First-principles data

According to DFT-PBEsol, tetragonal Co1 Cr1 Pt6 (P4mm) has a length of lattice vector a of 3.849 Å, a unit-cell edge length c of 7.682 Å, a calculated density of 18.69 g/cm^3 and a ⟨d_NN⟩ of 2.707 Å.
At the DFT-PBEsol level, orthorhombic Ca2 Cd1 Se4 Zn1 (Fmm2) shows a strong-absorption onset (α = 10 μm⁻¹) of 2.829 eV, a spectral reflectance at 589 nm of 21.59 %, an index of refraction n for 589 nm light of 2.717, a k (589 nm) of 0.211, an index of refraction n for 193 nm light of 1.699 and a k (193 nm) of 1.630.